Relaxed structures from a DFT study of interstitial O near the interface of amorphous HfO2 on amorphous InGa3Zn2O8

They can include metastable forms and reference structures, such as a clean host or a free molecule. Learned potentials proposed many of the starting structures, and made any amorphous part.

A periodic cell (Ga60Hf80In20O321Zn40, charge +2), relaxed in HSE06:
521
Lattice="11 11 0 -11 11 0 0 0 25.96" pbc="T T T"
O 6.223 8.516 0.019
Ga 0.786 4.9 0.146
O -4.776 8.388 0.107
Ga 0.899 15.927 0.13
O 0.346 12.29 0.237
O -5.863 14.606 0.182
O 0.616 1.352 0.385
Ga -9.229 9.309 0.593
Ga 1.719 9.485 0.552
O 4.247 11.079 0.643
O -6.589 10.978 0.662
O 0.543 18.965 0.736
O 4.337 6.101 0.774
O 4.475 16.749 0.753
O -0.753 5.963 0.877
O 0.188 8.402 0.857
O -7.566 8.462 0.938
O 3.33 8.61 0.878
Zn 4.743 12.937 1.002
O -0.76 16.85 0.959
In -1.269 2.452 1.094
Zn -6.133 12.89 1.067
O -3.079 9.942 1.179
O 7.669 10.036 1.324
In -1.266 13.65 1.261
O -3.858 16.789 1.545
O 1.723 5.591 1.629
O -3.833 5.831 1.7
Zn 6.987 7.917 1.724
Zn 7.256 11.915 1.706
O 1.801 16.486 1.679
Zn -3.947 7.887 1.841
In 9.71 9.847 1.839
Zn -5.54 15.783 1.822
O -10.053 10.337 1.923
Zn -3.623 11.6 1.892
In -1.143 9.799 1.954
O 1.072 10.543 1.982
O -4.433 13.27 1.981
Ga -6.507 9.734 2.106
Ga 4.421 9.836 2.07
Ga -9.618 12.277 2.139
O 6.195 13.645 2.15
Zn 5.669 15.592 2.083
Ga 0.374 6.827 2.22
O -7.855 12.979 2.2
Ga 0.477 17.753 2.249
O 3.137 13.066 2.252
O -2.075 18.788 2.296
O 0.584 3.03 2.381
O 0.558 13.965 2.43
O -2.125 3.736 2.543
In 3.334 6.869 2.476
O -2.052 7.761 2.481
O -1.604 11.891 2.528
O 9.318 11.9 2.475
Ga 1.452 12.312 2.47
Ga -2.181 16.71 2.488
In 3.436 17.77 2.484
Ga -2.18 5.613 2.628
Zn 2.587 3.83 2.658
O -2.093 14.839 2.675
Zn 2.622 14.894 2.712
O 5.156 8.132 2.845
O -5.789 8.03 2.895
O 5.727 11.082 2.985
O 1.58 7.94 3.053
O -5.236 10.886 3.063
O 1.673 18.854 3.105
O 4.17 4.913 3.293
O -7.731 10.137 3.42
O 4.219 15.927 3.399
O -0.45 5.784 3.522
O 3.293 10.219 3.49
Zn -3.611 13.979 3.52
Zn 7.542 13.882 3.642
O -0.458 16.846 3.57
Ga -9.559 9.644 3.722
Zn -7.028 11.937 3.732
Ga 1.476 9.68 3.8
Zn 4.106 12.028 3.785
Ga 0.151 4.071 3.879
Ga 0.102 15.119 3.922
O -0.694 9.647 4.042
O -0.762 20.635 3.953
O -9.863 11.728 4.063
O 1.14 11.74 4.242
O -2.931 17.107 4.232
O -2.848 6.018 4.378
Ga 6.724 10.654 4.45
O 1.88 4.272 4.535
In 10.059 11.803 4.507
O 1.855 15.316 4.54
In -1.987 18.959 4.48
In -1.986 7.942 4.588
Ga -4.31 10.568 4.59
In -0.971 11.806 4.6
Ga 5.43 7.897 4.681
O 7.069 8.895 4.673
O 3.379 6.901 4.813
Ga -5.605 7.813 4.752
O -3.95 8.807 4.793
O 7.999 11.961 4.933
O 3.43 17.906 4.879
O -0.769 2.966 5.027
O -3.003 11.836 5.043
Ga 3.446 5.055 5.114
O -0.756 13.968 5.065
O 6.581 14.536 5.121
O -4.46 14.574 5.061
Ga 3.432 16.058 5.187
O -7.355 12.924 5.284
O 3.644 12.998 5.311
Ga -3.839 16.204 5.513
Ga -3.825 5.157 5.622
O 1.594 9.265 5.621
O 1.563 20.282 5.569
O 5.815 6.429 5.677
O -5.176 6.37 5.765
O 5.831 11.242 5.949
O -5.206 11.22 6.04
In -9.135 12.22 6.032
Ga 2.747 7.989 6.14
In 1.908 12.265 6.131
Ga 2.721 19.027 6.139
Zn -5.98 13.888 6.171
Zn 5.04 13.909 6.221
O 4.549 8.674 6.308
O -6.466 8.666 6.365
O -1.303 18.895 6.43
O -0.218 0.319 6.543
O -1.267 7.893 6.507
O -0.205 11.324 6.632
Zn -0.022 20.309 6.692
Ga -0.576 3.392 6.803
O 4.041 4.533 6.799
Zn 0.022 9.311 6.759
Ga -3.617 12.062 6.819
Ga 7.424 12.091 6.758
Ga -0.58 14.414 6.833
O 4.016 15.519 6.859
Ga 4.733 10.352 7.095
Ga -6.312 10.336 7.177
O -3.083 16.19 7.217
O 1.022 2.623 7.321
O -0.472 5.136 7.289
O -3.067 5.166 7.318
O -0.487 16.162 7.294
Zn -5.354 7.225 7.448
Zn 5.65 7.215 7.396
O -8.025 10.969 7.392
O 3.029 10.982 7.412
O 1.03 13.677 7.354
O -1.931 2.315 7.569
O -4.711 13.334 7.569
O -1.931 13.34 7.596
O 6.309 13.303 7.588
Ga -1.903 17.612 7.604
Ga -1.884 6.59 7.656
O 2.046 7.393 7.717
O 2.023 18.424 7.717
O 8.294 10.748 7.764
O -2.726 10.767 7.852
O -3.6 7.631 8.235
O 7.388 7.637 8.211
Ga 9.893 11.636 8.195
Ga -1.127 11.676 8.228
Zn 0.917 5.869 8.286
Zn 0.9 16.898 8.298
O -5.242 10.368 8.648
O 5.78 10.378 8.577
In -3.321 3.583 8.71
Ga 4.188 4.67 8.748
O 0.44 9.762 8.701
In -3.337 14.627 8.66
O 0.37 20.811 8.655
Ga 7.435 9.403 8.841
Ga 4.189 15.663 8.799
O -6.467 6.648 8.916
O 4.538 6.651 8.874
Ga -3.556 9.387 8.882
Ga -8.836 10.323 8.918
Ga 2.212 10.323 8.936
Zn 1.761 2.65 9.023
Zn 1.772 13.668 9.051
O -7.247 13.881 9.136
O -0.798 6.865 9.236
Zn 5.482 12.492 9.184
Zn -5.561 12.585 9.199
O 3.767 13.858 9.156
O -0.825 17.905 9.2
Ga 2.841 18.386 9.45
Ga 2.846 7.37 9.455
O -5.005 15.638 9.541
O 2.372 5.444 9.597
O -7.555 9.175 9.571
O 3.461 9.153 9.599
O 6 15.624 9.573
O 2.358 16.453 9.599
Ga -0.264 8.66 10.039
O -9.067 11.774 9.971
O 1.957 11.777 9.982
O 9.888 11.99 10.025
Ga -0.301 19.69 10.009
O -2.039 9.295 10.14
O 8.925 9.323 10.116
O -1.102 11.993 10.052
O 7.166 13.044 10.118
O -3.836 13.071 10.08
In -4.681 6.62 10.213
In 6.304 6.635 10.189
O -2.149 15.17 10.422
O -2.133 4.14 10.469
O -4.572 8.808 10.489
O 6.415 8.822 10.474
O 1.349 7.79 10.622
Ga -6.128 9.893 10.648
O 1.325 18.839 10.583
Ga -1.445 5.848 10.707
Ga 4.856 9.853 10.7
Ga -1.457 16.873 10.669
O 1.13 3.137 10.773
O -6.191 11.715 10.769
O 4.834 11.669 10.77
O 1.107 14.147 10.771
Ga -2.716 11.944 10.999
Ga 8.309 11.93 11.027
Zn 0.485 11.442 11.138
Zn -10.537 11.45 11.132
O -2.856 6.838 11.187
In -7.713 12.991 11.212
In 3.345 12.985 11.195
O -2.87 17.856 11.16
Ga 1.846 4.799 11.407
Ga 1.845 15.798 11.412
Zn -3.753 14.488 11.557
Zn 7.255 14.469 11.594
O 3.531 4.006 11.704
O -0.017 5.309 11.712
Ga -3.046 8.802 11.679
Ga 7.942 8.803 11.672
O 3.546 15.009 11.68
O -0.031 16.333 11.671
O 0.079 20.603 11.837
O -5.913 6.662 11.886
O 5.084 6.655 11.874
O 0.121 9.587 11.853
In -0.722 14.142 12.005
In -0.707 3.142 12.063
O -3.338 10.692 12.181
O 7.706 10.677 12.22
O 4.52 9.345 12.408
O -6.471 9.373 12.363
Ga 4.725 5.041 12.536
Ga 1.158 8.014 12.507
O -2.627 13.105 12.479
O 8.373 13.09 12.521
Ga 4.726 16.046 12.537
Ga 1.14 19.046 12.473
O -0.01 1.283 12.825
O 2.12 6.299 12.842
O 0.014 12.302 12.823
O 2.117 17.334 12.793
O -8.182 11.935 12.926
O 2.851 11.954 12.922
O -4.768 15.109 12.983
O 6.235 15.123 12.997
Zn 5.702 8.033 13.198
Zn -5.3 8.067 13.172
O 1.31 14.757 13.309
O 1.273 3.694 13.366
O -0.386 7.391 13.422
O 7.602 8.235 13.361
O -3.394 8.256 13.367
O -0.404 18.421 13.382
Zn -0.582 10.403 13.454
Zn 10.395 10.402 13.47
Zn -7.548 10.208 13.605
Zn 3.457 10.219 13.632
O -1.291 4.203 13.832
O -1.27 15.197 13.783
Hf 0.258 16.539 13.836
Hf 0.275 5.502 13.894
O 2.109 19.621 14.042
Hf 1.57 1.905 14.118
O 2.128 8.599 14.069
Hf -3.579 11.795 14.057
Hf 7.447 11.796 14.103
Hf 1.598 12.981 14.06
O 4.314 5.228 14.385
O 4.303 16.24 14.38
Zn -2.053 7.473 14.507
Zn -2.075 18.455 14.512
Hf 3.201 6.912 14.724
O -2.064 10.68 14.68
O 8.951 10.67 14.749
O -5.255 13.018 14.717
O 5.768 13.03 14.719
Hf 3.192 17.938 14.686
O -6.06 7.931 14.959
O 4.946 7.922 14.986
O -10.433 10.806 15.047
O 0.544 10.756 15.049
Hf -5.246 15.007 15.049
Hf 5.745 15.02 15.053
O -4.858 10.604 15.252
O 6.136 10.612 15.275
O -2.507 13.133 15.284
O 1.678 16.691 15.325
O 1.689 5.665 15.392
O 8.504 13.124 15.36
O -7.688 10.556 15.516
O 3.318 10.577 15.529
O -7.943 13.412 15.498
O 3.073 13.466 15.468
O -3.661 5.043 15.638
O -0.89 5.929 15.644
O -3.652 16.047 15.583
O -0.915 16.952 15.579
O 0.454 13.18 15.722
O 0.429 2.183 15.786
Hf -1.844 4.081 15.83
Hf -1.849 15.075 15.766
Hf -1.032 11.844 16.042
O -3.001 7.89 16.136
Hf 1.592 9.444 16.15
Hf 9.971 11.843 16.122
Hf -6.377 11.952 16.094
Hf 4.612 11.989 16.088
O -3.031 18.891 16.148
Hf -9.408 9.471 16.162
Hf -4.801 8.835 16.398
Hf 6.186 8.854 16.426
O 2.744 7.673 16.613
O 2.727 18.684 16.59
O 0.029 8.092 16.736
O 0.017 19.108 16.68
O -0.009 15.131 16.995
Hf 0.694 17.206 17.022
Hf 1.863 2.986 17.148
O -0.017 4.093 17.084
Hf 0.701 6.18 17.099
Hf 1.858 13.998 17.107
O -5.549 14.995 17.062
O 5.415 14.95 17.052
O -0.906 10.38 17.45
O 10.183 10.367 17.49
O -5.471 7.175 17.554
O 5.519 7.158 17.566
O -5.024 12.208 17.579
O 5.922 12.178 17.615
Hf -1.844 8.476 17.732
O -2.509 15.298 17.691
Hf -1.837 19.505 17.709
O -2.528 4.231 17.75
Hf -4.127 5.574 17.819
O -1.435 12.867 17.783
Hf -4.108 16.609 17.803
O -1.444 1.775 17.923
O -6.037 9.715 17.883
O -3.5 9.661 17.885
O 7.523 9.718 17.884
O -8.812 10.095 17.915
O 2.149 10.11 17.883
O -7.454 12.88 17.883
O 3.489 12.873 17.861
O 2.21 4.814 18.031
O 4.977 9.659 17.958
O 2.186 15.838 17.979
Hf 3.726 8.034 18.438
Hf -7.271 8.086 18.417
O 1.048 12.794 18.52
O 1.127 1.801 18.58
O -2.727 6.807 18.67
O -2.72 17.877 18.669
Hf -5.69 13.823 18.78
Hf 5.258 13.816 18.79
Hf -0.885 14.688 18.834
Hf -0.901 3.586 18.924
O -0.206 5.716 18.943
O -0.198 16.82 18.869
O 1.696 7.466 18.99
O 1.717 18.564 18.999
Hf -4.557 10.935 19.158
Hf 6.388 10.914 19.208
Hf -0.886 11.462 19.161
Hf 10.061 11.332 19.285
Hf -8.277 11.516 19.308
Hf 2.637 11.514 19.295
O -0.852 8.387 19.546
O -4.756 15.691 19.48
O 6.159 15.681 19.469
O -0.824 19.529 19.528
O 3.866 17.418 19.618
O 3.886 6.403 19.691
O -4.03 13.093 19.719
O 6.885 13.052 19.787
Hf 1.798 5.575 19.934
Hf 1.804 16.659 19.875
O -2.584 10.795 20.045
O -6.318 11.931 19.976
O 4.579 11.946 19.982
O -7.686 9.422 20.116
O 3.26 9.398 20.067
O 0.762 10.753 20.127
O 8.324 10.788 20.127
O -10.175 10.838 20.221
O -2.058 15.607 20.21
O -2.09 4.471 20.31
O -1.107 13.121 20.316
O 0.734 14.96 20.306
O -1.06 2.005 20.448
O 0.778 3.851 20.353
Hf -1.523 6.471 20.434
O 4.152 14.472 20.397
Hf -1.506 17.585 20.42
Hf 0.982 8.748 20.461
O -6.691 14.442 20.481
Hf 1.039 19.81 20.496
O -4.827 9.761 20.877
O 6.117 9.777 20.98
O 2.275 12.649 21.102
Hf -3.415 14.429 21.076
Hf 4.739 5.348 21.238
O -8.521 12.588 21.174
Hf 7.501 14.308 21.218
Hf 4.705 16.344 21.174
O 0.438 17.874 21.243
O 0.425 6.764 21.272
O -2.935 7.676 21.296
O -2.967 18.714 21.312
Hf 0.627 2.193 21.498
Hf 0.482 13.375 21.503
Hf -2.869 9.634 21.704
O 2.652 16.672 21.724
O 2.692 5.549 21.774
Hf 8.073 9.646 21.825
Hf -6.568 9.097 21.888
Hf 4.333 9.08 21.855
Hf 4.143 13.033 21.943
O -0.785 20.544 21.915
O -4.41 4.947 21.997
O -5.738 7.21 21.989
O -0.719 9.446 21.962
Hf -6.702 13.008 22.023
O -4.361 15.948 22.022
O 5.284 7.217 22.065
O 2.269 8.435 22.103
O 2.299 19.519 22.193
O -4.601 13.13 22.41
O -1.819 16.791 22.427
O -1.894 5.743 22.503
O 4.146 11.005 22.491
O 6.146 13.191 22.477
O -6.625 11.007 22.632
O -2.061 13.935 22.609
O -2.38 2.797 22.848
Hf -3.792 6.697 22.917
O 4.186 15.008 22.87
O -6.676 14.889 22.984
Hf -3.739 17.684 22.965
O 0.444 3.389 23.099
Hf 1.627 6.776 23.053
O 0.55 14.581 23.127
Hf 1.615 17.833 23.053
O 0.37 12.031 23.188
O 0.489 0.888 23.252
O -3.922 8.773 23.349
O -2.424 10.996 23.287
O 8.633 10.802 23.512
O 7.323 8.661 23.585
Hf -0.225 10.144 23.718
Hf -0.404 21.165 23.728
Hf -1.343 4.293 23.761
Hf -1.353 15.44 23.847
Hf -3.325 12.758 23.873
O 0.226 19.217 23.937
O 4.201 9.013 23.996
O 3.13 12.781 23.966
O 0.525 8.254 24.063
O -6.676 8.949 24.064
O -7.802 12.725 24.139
Hf 7.07 13.229 24.346
O 0.24 5.793 24.411
O 3.09 6.41 24.385
O 3.059 17.382 24.422
O -5.249 5.986 24.476
O 5.776 5.999 24.521
Hf 3.905 10.933 24.534
Hf 1.258 13.3 24.54
O 0.303 16.835 24.499
Hf -7.124 10.859 24.645
O 6.029 11.344 24.636
Hf 1.267 2.195 24.677
O -2.648 6.745 24.732
O -2.489 17.223 24.734
Hf 4.047 4.582 24.8
O -4.624 11.466 24.832
Hf 4.143 15.493 24.75
O -2.995 3.973 24.948
O 1.826 10.45 24.949
O -2.944 14.511 24.918
O -1.605 9.264 24.986
O -9.031 10.271 25.02
Hf -3.588 9.753 25.084
Hf 7.474 10.031 25.184
Hf -0.847 7.369 25.278
Hf 4.619 7.541 25.337
O 2.226 3.9 25.412
Hf -6.429 7.436 25.381
O 5.402 14.029 25.387
Hf -0.891 18.35 25.385
O -0.386 3.523 25.515
O 2.34 14.827 25.488
O -1.445 20.393 25.535
O -0.3 14.563 25.558
O -1.858 12.186 25.686
Zn -3.873 16.04 25.698
Zn -3.77 5.5 25.783
O -0.664 11.41 25.781
O 8.166 12.33 25.863
